Computed values

An In atom (bonded to 6 O; to 7 O without the defect; 2.64 Å from the defect) at interstitial H (charge -1; as a hydroxyl; nearest metals In at 2.5 Å, In at 2.6 Å, In at 2.8 Å, In at 3.0 Å and In at 3.3 Å) in a-InGaO (In:Ga = 3:1) was studied in DFT-r2SCAN (remark: not checked against measurements; a learned potential made the glass; it may ionize in a larger cell; metals trap two of the electrons, and in HSE06 such forms are almost never as stable as charge +1; without the cell's charged background, about 0.2 eV higher per unit of positive charge; with the core hole its sign may differ), where its initial-state contribution to the In 1s binding energy shift from the average over In atoms in the defect-free film equals 0.02 eV and its In 1s binding energy shift in the initial-state approximation, relative to the same atom without the defect equals 0.13 eV.
An In atom (bonded to 5 O; 3.46 Å from the defect) at an O vacancy (charge +2; the missing O was bonded to 2 In and 2 Zn; nearest metals In at 2.0 Å, In at 2.2 Å, Zn at 2.6 Å, Zn at 2.9 Å and Zn at 3.1 Å) in amorphous In-Ga-Zn-O (In:Ga:Zn = 3:1:1) was studied in DFT-r2SCAN (remark: not checked against measurements; a learned potential made the glass; includes a lasting rearrangement of the glass; without the cell's charged background, about 0.2 eV higher per unit of positive charge; with the core hole its sign may differ), where its initial-state contribution to the In 1s binding energy shift from the average over In atoms in the defect-free film equals 0.16 eV and its In 1s binding energy shift in the initial-state approximation, relative to the same atom without the defect equals 0.10 eV.